Calculated properties

Calculations on Bi2Mg4O9 (space group P-3c1) with DFT-r2SCAN yield a volumetric mass density of 6.35 g/cm3, an energy above the convex hull of competing phases of -8 meV per atom and a cohesive energy of the solid of 4.50 eV per atom. With DFT-r2SCAN, we obtain for Mg2ZrN2 (space group P-3m1) a phonon-limited resistivity at 300 K along the most conductive direction (r2SCAN) of 11.96 micro-ohm cm.